Calculated properties

r²SCAN+rVV10 run on C₁₄H₁₃N₅O₅S in P1̄ finished: electrons per atom (filled shells, N 2p) = 3.5, band centre from the valence band top (filled shells, N 2p) = -5.57 eV, electrons per atom (filled shells, S 3p) = 1.5, band centre from the valence band top (filled shells, S 3p) = -7.88 eV
r2SCAN meta-GGA run on ZrCoAl₅ in P4/mmm finished: colour CIELAB (L*) = 73, colour CIELAB (a*) = 3, colour CIELAB (b*) = -3, colour CIELAB (C*) = 5
r2SCAN meta-GGA run on Sr₄AuSn in C2/c finished: electrons per atom (filled shells, Au 5d) = 9.9, band centre from the Fermi level (filled shells, Au 5d) = -4.71 eV, electrons per atom (filled shells, Sn 5s) = 1.8, band centre from the Fermi level (filled shells, Sn 5s) = -7.00 eV, electrons per atom (filled shells, Sn 5p) = 4.4, band centre from the Fermi level (filled shells, Sn 5p) = -1.50 eV
r²SCAN+U run on Na3Ni2PtO6 in C2/m finished: site moments (Ni) = 1.59 μB, site moments (Pt) = -0.19 μB
r²SCAN+rVV10 run on La₄GeBi₂ in I4̄2d finished: states at Fermi level with spin-orbit coupling = 0.64 per eV per atom
r2SCAN meta-GGA run on Mg4Ag3Au in R-3m finished: colour CIELAB (L*) = 92, colour CIELAB (a*) = -4, colour CIELAB (b*) = -3, colour CIELAB (C*) = 5
r²SCAN shifted to the HSE06 gap + spin-orbit coupling run on Cs₂TlBiF₆ in Fm3̄m finished: onset of direct absorption at 10 per μm = 4.27 eV, direct absorption at 589 nm = 0.00 per μm, efficiency of an ideal solar cell 0.5 μm thick by direct absorption = 6.4 %
r²SCAN+rVV10 run on La₄Y₃S₈ in C2/m finished: interband ε2 (3 eV) = 1.2, interband ε2 (5 eV) = 5.0
r2SCAN meta-GGA run on V4WFe5 in P4/mmm finished: plasma frequency = 4.04 eV, rms Fermi velocity = 3.22 ×10⁵ m/s, resistivity times mean free path = 11.0 ×10⁻¹⁶ Ω m², lowest plasma frequency = 3.09 eV, highest plasma frequency = 4.44 eV, resistivity times mean free path along best axis = 9.33 ×10⁻¹⁶ Ω m²
r2SCAN meta-GGA run on TiRuAs in Pnma finished: mean interband ε2 from 800 to 2500 nm = 29
r2SCAN meta-GGA run on Ni₂AuSn₂Sb₂ in R3̄m finished: resistivity times mean free path along worst axis = 16.1 ×10⁻¹⁶ Ω m²
r2SCAN meta-GGA run on BaAlSn in P6₃/mmc finished: mean Bader charge (Ba) = 1.21 e, mean Bader charge (Al) = 0.61 e, mean Bader charge (Sn) = -1.82 e
r2SCAN meta-GGA run on VFe6Sn in P4/mmm finished: absorption of a small sphere in water (400 to 700 nm) = 12 μm²/μm³, absorption of a small sphere in water (700 to 1350 nm) = 4.8 μm²/μm³
r2SCAN meta-GGA run on BaPdIn in C2/m finished: elastic constant (C46) = 4.8 GPa
r2SCAN meta-GGA run on Ti₄GeN₃ in P6₃/mmc finished: states at the Fermi level = 0.45 per eV per atom
r²SCAN+U+rVV10 run on RbMnI₂Br in I4cm finished: magnetic moment = 0.0 μB per atom
r²SCAN+U+rVV10 run on Ni₂I₃Cl in C2/m finished: nearest neighbours (Ni–Cl) = 2.44 Å, nearest neighbours (Ni–I) = 2.70 Å
r2SCAN meta-GGA run on Ru₃AlGe₂ in Cmmm finished: electrons per atom (filled shells, Ru 4d) = 7.6, band centre from the Fermi level (filled shells, Ru 4d) = -2.52 eV, electrons per atom (filled shells, Al 3p) = 1.9, band centre from the Fermi level (filled shells, Al 3p) = -4.37 eV, electrons per atom (filled shells, Ge 4s) = 1.2, band centre from the Fermi level (filled shells, Ge 4s) = -9.92 eV
r²SCAN+U run on MgMn₂O₄ in Cc finished: electron density of states mass = 2.5 m_e, effective density of conduction states at 300 K = 1e+20 per cm³, distance to the next conduction band of its spin = 0.00 eV, hole mass = 3.2 m_e, hole density of states mass = 4.5 m_e, effective density of valence states at 300 K = 2.4e+20 per cm³
r2SCAN meta-GGA run on Zr₄NiAu in P4/mcc finished: calculated band gap with spin-orbit coupling = 0.00 eV
r²SCAN+rVV10 run on Ba₁₂RhPt₅ in C2/m finished: states at the Fermi level = 0.40 per eV per atom
r²SCAN+U+rVV10 shifted to the HSE06 gap run on Pb₃VCl₈ in C222 finished: refractive index at long wavelengths = 1.96, electronic permittivity = 3.83, refractive index at 589 nm = 2.04, birefringence at long wavelengths = 0.077, birefringence at 589 nm = 0.110, onset of direct absorption at 1 per μm = 2.80 eV
r2SCAN meta-GGA run on Mg₂Pd₅GeSi₂ in P4/mbm finished: electrons per atom (filled shells, Pd 4d) = 9.4, band centre from the Fermi level (filled shells, Pd 4d) = -3.89 eV, electrons per atom (filled shells, Ge 4s) = 1.5, band centre from the Fermi level (filled shells, Ge 4s) = -9.03 eV, electrons per atom (filled shells, Ge 4p) = 3.0, band centre from the Fermi level (filled shells, Ge 4p) = -3.63 eV
r2SCAN meta-GGA run on NbPt2 in Immm finished: mean Bader charge (Nb) = 1.45 e, mean Bader charge (Pt) = -0.72 e
r²SCAN+rVV10 run on Ba₄SbAsI₂ in P2/m finished: mean Bader basin volume (Ba) = 31.0 Å³, mean Bader basin volume (Sb) = 57.9 Å³, mean Bader basin volume (As) = 49.9 Å³, mean Bader basin volume (I) = 57.1 Å³
HSE06 hybrid DFT run on Cu3GeO4 in Cm finished: sizes of the largest moments within atomic spheres (Cu) = 0.53 μB
r²SCAN+rVV10 run on Sn₂OF₂ in C2/m finished: electron mass (at 11° from the normal to the ab plane) = 0.41 m_e, electron mass (along b) = 1.0 m_e, electron mass (at 11° from a) = 1.4 m_e
r2SCAN meta-GGA run on MgTiNiCu in F4̄3m finished: formation energy = -0.2 eV per atom
HSE06 hybrid DFT run on V(BF₄)₂ in C2/m finished: calculated least direct gap = 5.14 eV
r²SCAN+rVV10 run on La₃AgGeSe₇ in P6₃ finished: field gradient Vzz (Ge) = -2.00 ×10²¹ V/m², field gradient's asymmetry (Ge) = 0.00, quadrupole coupling size (Ge) = 9.46 MHz, highest NQR line (Ge) = 1.58 MHz
r2SCAN meta-GGA run on FeRuP₄ in P2/m finished: elastic constant (C44) = 107 GPa, elastic constant (C55) = 191 GPa, elastic constant (C66) = 202 GPa, elastic constant (C15) = -11.2 GPa, elastic constant (C25) = -7.7 GPa, elastic constant (C35) = 21.7 GPa
r2SCAN meta-GGA run on Y₂Mg₁₇Ru₄ in I4̄2m finished: mean Bader basin volume (Y) = 19.3 Å³, mean Bader basin volume (Mg) = 11.0 Å³, mean Bader basin volume (Ru) = 66.2 Å³